First-principles data

formula  symmetry  case  method  result  measured
SbN₂SeS  C2/m, monoclinic  -  HSE06+D3(BJ)  DOS near E_F (about ±0.4 eV) 0.271 states/eV per atom; mixing enthalpy with respect to C2/m SbN₂Se₂ and C2/m SbN₂S₂ 0.257 meV per atom  -
TaNbAsP  Imm2  -  DFT-PBEsol  DOS near E_F (about ±0.4 eV) 0.212 states/eV per atom  -
Ta9Sn2Pb  C2/m  -  vdW-DF-C09  DOS near E_F (about ±0.4 eV) 0.709 states/eV per atom  -
In₃GaSb₂As₆  P3m1, trigonal  -  DFT (r2SCAN)  DOS near E_F (about ±0.4 eV) 0.157 states/eV per atom  -
yttrium ruthenium phosphide YRu₂P₂  Fmmm, orthorhombic  -  hybrid DFT (HSE06)  DOS near E_F (about ±0.4 eV) 0.263 states/eV per atom  -
AgTlTe2  C2/m  -  DFT (LDA)  DOS near E_F (about ±0.4 eV) 0.655 states/eV per atom  -
chromium titanium arsenide CrTiAs₂  P3̄m1, trigonal  on the lattice of CrHfAs2  DFT-PBEsol  DOS near E_F (about ±0.4 eV) 0.646 states/eV per atom; ω_max(Γ) of the simulation cell 270.4 cm-1; max. atomic spin moment m_s 2.677 Bohr magnetons  -
ZrNbSe4  P2/m  -  optB88-vdW  DOS near E_F (about ±0.4 eV) 0.483 states/eV per atom  -
intermetallic CoPd₂Al₃  P3̄m1, trigonal  -  LAK  DOS near E_F (about ±0.4 eV) 0.549 states/eV per atom  -
intermetallic Mg₉InAl₂  P4/mmm, tetragonal  -  r2SCAN+rVV10  DOS near E_F (about ±0.4 eV) 0.389 states/eV per atom  -
iron nickel cobalt germanide FeNiCo₂Ge₈  Immm, orthorhombic  -  OFR2  DOS near E_F (about ±0.4 eV) 0.434 states/eV per atom  -
tantalum niobium tungsten carbide TaNbWC₃  Fmm2, orthorhombic  -  DFT (r2SCAN)  DOS near E_F (about ±0.4 eV) 0.378 states/eV per atom  -
HfZrTi₂Ta₄Ge₄  Amm2, orthorhombic  at 8 GPa  DFT-PBEsol  DOS near E_F (about ±0.4 eV) 0.532 states/eV per atom  -
Ga₄Al₃N₄As₃  R3m, rhombohedral  -  r2SCAN+rVV10+SOC  DOS near E_F (about ±0.4 eV) 0.077 states/eV per atom  -
titanium tantalum sulfide TiTaS  P4/nmm, tetragonal  -  rVV10  DOS near E_F (about ±0.4 eV) 0.583 states/eV per atom; ω_max(Γ) of the simulation cell 342.1 cm-1  -
A15 Mo3Ga  Pm-3n  -  DFT (r2SCAN)  DOS near E_F (about ±0.4 eV) 0.417 states/eV per atom; Voigt–Reuss–Hill shear modulus 126.6 GPa; Hill Young's modulus E_H 323.9 GPa; C11 453.8 GPa; C12 140.0 GPa; C44 109.6 GPa  -
Co4GaAl2Sn  Pmmm  -  LDA+SOC  DOS near E_F (about ±0.4 eV) 0.637 states/eV per atom; max. atomic spin moment m_s 0.490 Bohr magnetons; largest single-atom μ_orb (magnitude) 0.027 Bohr magnetons  -
Ti₅MoC₃N₃  P3m1, trigonal  -  HISS  DOS near E_F (about ±0.4 eV) 0.240 states/eV per atom  -
Ga4Bi3Sb  P-43m  -  optB88-vdW  DOS near E_F (about ±0.4 eV) 0.125 states/eV per atom; mixing enthalpy with respect to F4̄3m GaSb and F4̄3m GaBi 5.322 meV per atom  -
nickel indium antimonide Ni₉InSb₂  P3̄m1, trigonal  -  r2SCAN+rVV10  DOS near E_F (about ±0.4 eV) 0.644 states/eV per atom  -
WC-type ZrS  P-6m2  -  DFT (r2SCAN)  DOS near E_F (about ±0.4 eV) 0.156 states/eV per atom  -
intermetallic SrZnInGa₂  C2, monoclinic  -  hybrid DFT (HSE06)  DOS near E_F (about ±0.4 eV) 0.245 states/eV per atom  -
lanthanum copper zinc silicide La₂CuZnSi₂  Amm2, orthorhombic  -  BEEF-vdW  DOS near E_F (about ±0.4 eV) 0.665 states/eV per atom  -
intermetallic Ni₄NbWAl₆  C2/m, monoclinic  -  DFT (r2SCAN)  DOS near E_F (about ±0.4 eV) 0.537 states/eV per atom  -
CsCl-type ScCu  -  -  DFT-PBEsol  DOS near E_F (about ±0.4 eV) 0.835 states/eV per atom; Voigt–Reuss–Hill shear modulus 43.09 GPa; Hill Young's modulus E_H 112.8 GPa; C11 140.9 GPa; C12 76.72 GPa; C44 52.47 GPa  -
intermetallic HfZr₄TiSn₂  C2/m, monoclinic  -  DFT (r2SCAN)  DOS near E_F (about ±0.4 eV) 1.134 states/eV per atom; ω_max(Γ) of the simulation cell 205.8 cm-1; mixing enthalpy with respect to I4/mmm Zr₅TiSn₂ and I4/mmm Hf₅TiSn₂ 2.167 meV per atom  -
L10 CrPt  -  -  r2SCAN+SOC  DOS near E_F (about ±0.4 eV) 1.098 states/eV per atom; max. atomic spin moment m_s 3.064 Bohr magnetons; largest single-atom μ_orb (magnitude) 0.045 Bohr magnetons  CrPt (CuAuI type, P4/mmm): ordered moment = 2.24 μB (for Cr, 300 K, atomically ordered)
La₃Y₃InGa₂Ge₃  C2, monoclinic  -  DFT (r2SCAN)  DOS near E_F (about ±0.4 eV) 0.674 states/eV per atom  -
Zr4CO3  Pm-3m  -  HISS+SOC  DOS near E_F (about ±0.4 eV) 0.329 states/eV per atom; ω_max(Γ) of the simulation cell 575.7 cm-1  -
intermetallic HfZrAl  Pm, monoclinic  -  AM05  DOS near E_F (about ±0.4 eV) 0.787 states/eV per atom  -
niobium telluride NbTe₂  P6₃/mmc, hexagonal  -  optB86b-vdW  DOS near E_F (about ±0.4 eV) 0.667 states/eV per atom  -
Ti₂TaMoNb₂C₆  C2, monoclinic  -  DFT (r2SCAN)  DOS near E_F (about ±0.4 eV) 0.326 states/eV per atom; ω_max(Γ) of the simulation cell 716.5 cm-1  -